Calculated properties

Crystal & Space group & Functional & Result \\
\hline
La3Pt2 & R-3 & r2SCAN & degree of current spin polarization (negative when minority-spin dominated) 0.0 %; lowest plasma frequency ω_p along any direction 2.09 eV; ħω_p (largest principal component) 2.14 eV; ρλ product 27.9 10⁻¹⁶ Ω m²; ρλ figure of merit along the optimum axis 26.7 10⁻¹⁶ Ω m²; highest ρλ among the transport axes 28.6 10⁻¹⁶ Ω m² \\
MgAuSb & F-43m & r2SCAN & degree of current spin polarization (negative when minority-spin dominated) 0.0 %; lowest plasma frequency ω_p along any direction 2.59 eV; ħω_p (largest principal component) 2.59 eV; ρλ product 51.6 10⁻¹⁶ Ω m²; ρλ figure of merit along the optimum axis 51.6 10⁻¹⁶ Ω m²; highest ρλ among the transport axes 51.6 10⁻¹⁶ Ω m² \\
Ca2PdH5 & Immm & r2SCAN+rVV10 & degree of current spin polarization (negative when minority-spin dominated) 0.0 %; r.m.s. velocity on the Fermi surface 8.88 10⁵ m/s; lowest plasma frequency ω_p along any direction 0.38 eV; ρλ product 30.2 10⁻¹⁶ Ω m²; ρλ figure of merit along the optimum axis 14.4 10⁻¹⁶ Ω m²; ħω_p (largest principal component) 5.96 eV \\
Pd5Hg2Pb & P4/mmm & r2SCAN & degree of current spin polarization (negative when minority-spin dominated) 0.0 %; lowest plasma frequency ω_p along any direction 1.91 eV; ħω_p (largest principal component) 2.52 eV; ρλ product 41.6 10⁻¹⁶ Ω m²; ρλ figure of merit along the optimum axis 35.2 10⁻¹⁶ Ω m²; highest ρλ among the transport axes 65.5 10⁻¹⁶ Ω m² \\
KCd2As2 & I4/mmm & r2SCAN & degree of current spin polarization (negative when minority-spin dominated) 0.0 %; lowest plasma frequency ω_p along any direction 2.35 eV; ħω_p (largest principal component) 4.01 eV; ρλ product 25.7 10⁻¹⁶ Ω m²; ρλ figure of merit along the optimum axis 15.2 10⁻¹⁶ Ω m²; highest ρλ among the transport axes 39.1 10⁻¹⁶ Ω m² \\
Th3In & Pm-3m & r2SCAN & degree of current spin polarization (negative when minority-spin dominated) 0.0 %; lowest plasma frequency ω_p along any direction 4.24 eV; ħω_p (largest principal component) 4.24 eV; ρλ product 13.5 10⁻¹⁶ Ω m²; ρλ figure of merit along the optimum axis 13.5 10⁻¹⁶ Ω m²; highest ρλ among the transport axes 13.5 10⁻¹⁶ Ω m² \\
Nb6SnSb & Pm-3 & r2SCAN & degree of current spin polarization (negative when minority-spin dominated) 0.0 % \\
W3NiP2 & P2_1/m & r2SCAN & degree of current spin polarization (negative when minority-spin dominated) 0.0 %; lowest plasma frequency ω_p along any direction 2.16 eV; ħω_p (largest principal component) 3.88 eV; ρλ product 15.6 10⁻¹⁶ Ω m²; ρλ figure of merit along the optimum axis 10.8 10⁻¹⁶ Ω m²; highest ρλ among the transport axes 30.5 10⁻¹⁶ Ω m² \\
CaZn2Al2 & I4/mmm & r2SCAN & degree of current spin polarization (negative when minority-spin dominated) 0.0 % \\
NdIrPt2Be2 & Cmmm & r2SCAN+rVV10 & degree of current spin polarization (negative when minority-spin dominated) 0.0 %; r.m.s. velocity on the Fermi surface 7.36 10⁵ m/s; lowest plasma frequency ω_p along any direction 3.73 eV; ρλ product 12.9 10⁻¹⁶ Ω m²; ρλ figure of merit along the optimum axis 7.5 10⁻¹⁶ Ω m²; highest ρλ among the transport axes 23.2 10⁻¹⁶ Ω m² \\
Y3Sc2Si3 & P63/mcm & r2SCAN & degree of current spin polarization (negative when minority-spin dominated) 0.0 %; lowest plasma frequency ω_p along any direction 1.82 eV; ħω_p (largest principal component) 1.92 eV; ρλ product 35.6 10⁻¹⁶ Ω m²; ρλ figure of merit along the optimum axis 29.3 10⁻¹⁶ Ω m²; highest ρλ among the transport axes 39.8 10⁻¹⁶ Ω m² \\
Ir2GaSi & Fm-3m & r2SCAN & degree of current spin polarization (negative when minority-spin dominated) 39 %; lowest plasma frequency ω_p along any direction 6.45 eV; ħω_p (largest principal component) 6.45 eV; ρλ product 10.0 10⁻¹⁶ Ω m²; ρλ figure of merit along the optimum axis 10.0 10⁻¹⁶ Ω m²; highest ρλ among the transport axes 10.0 10⁻¹⁶ Ω m² \\
NiBi6I & C2/m & r2SCAN+rVV10 & degree of current spin polarization (negative when minority-spin dominated) 0.0 %; r.m.s. velocity on the Fermi surface 4.72 10⁵ m/s; lowest plasma frequency ω_p along any direction 0.97 eV; ρλ product 49.0 10⁻¹⁶ Ω m²; ρλ figure of merit along the optimum axis 20.3 10⁻¹⁶ Ω m²; highest ρλ among the transport axes 213.1 10⁻¹⁶ Ω m² \\
MgTi5N6 & C2/m & r2SCAN & degree of current spin polarization (negative when minority-spin dominated) 0.0 % \\
Hf2Al & I4/mcm & r2SCAN+rVV10 & degree of current spin polarization (negative when minority-spin dominated) 0.0 %; r.m.s. velocity on the Fermi surface 3.40 10⁵ m/s; lowest plasma frequency ω_p along any direction 3.01 eV; ρλ product 13.8 10⁻¹⁶ Ω m²; ρλ figure of merit along the optimum axis 9.1 10⁻¹⁶ Ω m²; highest ρλ among the transport axes 18.5 10⁻¹⁶ Ω m² \\
Na3NiGe3 & Cmcm & r2SCAN+rVV10 & degree of current spin polarization (negative when minority-spin dominated) 0.0 %; r.m.s. velocity on the Fermi surface 5.42 10⁵ m/s; lowest plasma frequency ω_p along any direction 0.74 eV; ρλ product 36.7 10⁻¹⁶ Ω m²; ρλ figure of merit along the optimum axis 13.2 10⁻¹⁶ Ω m²; highest ρλ among the transport axes 428.5 10⁻¹⁶ Ω m² \\
Zr2PCl2 & R-3m & a sum over the Fermi surface (r2SCAN on LDA's structure, without spin-orbit coupling) & degree of current spin polarization (negative when minority-spin dominated) 0.0 % \\
Y3Os2Ge3 & Cmcm & r2SCAN & degree of current spin polarization (negative when minority-spin dominated) 0.0 %; lowest plasma frequency ω_p along any direction 1.64 eV; ħω_p (largest principal component) 2.72 eV; ρλ product 36.2 10⁻¹⁶ Ω m²; ρλ figure of merit along the optimum axis 23.2 10⁻¹⁶ Ω m²; highest ρλ among the transport axes 51.6 10⁻¹⁶ Ω m² \\
KTa2S4 & Pmm2 & r2SCAN+rVV10 & degree of current spin polarization (negative when minority-spin dominated) 0.0 %; r.m.s. velocity on the Fermi surface 3.42 10⁵ m/s; lowest plasma frequency ω_p along any direction 0.33 eV; ρλ product 41.1 10⁻¹⁶ Ω m²; ρλ figure of merit along the optimum axis 19.6 10⁻¹⁶ Ω m²; ħω_p (largest principal component) 3.01 eV \\
Y5Ir2 & C2/c & r2SCAN & degree of current spin polarization (negative when minority-spin dominated) 0.0 %; lowest plasma frequency ω_p along any direction 1.49 eV; ħω_p (largest principal component) 2.05 eV; ρλ product 32.7 10⁻¹⁶ Ω m²; ρλ figure of merit along the optimum axis 25.7 10⁻¹⁶ Ω m²; highest ρλ among the transport axes 42.0 10⁻¹⁶ Ω m² \\
BaMgGa & P-62m & r2SCAN & degree of current spin polarization (negative when minority-spin dominated) 0.0 %; lowest plasma frequency ω_p along any direction 1.36 eV; ħω_p (largest principal component) 1.62 eV; ρλ product 68.3 10⁻¹⁶ Ω m²; ρλ figure of merit along the optimum axis 52.7 10⁻¹⁶ Ω m²; highest ρλ among the transport axes 80.2 10⁻¹⁶ Ω m² \\
Y3Ir2Ge3 & Cmcm & r2SCAN & degree of current spin polarization (negative when minority-spin dominated) 0.0 %; lowest plasma frequency ω_p along any direction 2.35 eV; ħω_p (largest principal component) 3.97 eV; ρλ product 25.7 10⁻¹⁶ Ω m²; ρλ figure of merit along the optimum axis 16.8 10⁻¹⁶ Ω m²; highest ρλ among the transport axes 35.7 10⁻¹⁶ Ω m² \\
Ba2Mo3As3 & P-6m2 & r2SCAN+rVV10 & degree of current spin polarization (negative when minority-spin dominated) 0.0 %; r.m.s. velocity on the Fermi surface 4.88 10⁵ m/s; lowest plasma frequency ω_p along any direction 0.94 eV; ρλ product 80.6 10⁻¹⁶ Ω m²; ρλ figure of merit along the optimum axis 35.4 10⁻¹⁶ Ω m²; highest ρλ among the transport axes 222.9 10⁻¹⁶ Ω m² \\
Sc6OsTe2 & P-62m & r2SCAN & degree of current spin polarization (negative when minority-spin dominated) 0.0 %; lowest plasma frequency ω_p along any direction 1.56 eV; ħω_p (largest principal component) 2.01 eV; ρλ product 32.8 10⁻¹⁶ Ω m²; ρλ figure of merit along the optimum axis 24.5 10⁻¹⁶ Ω m²; highest ρλ among the transport axes 39.5 10⁻¹⁶ Ω m² \\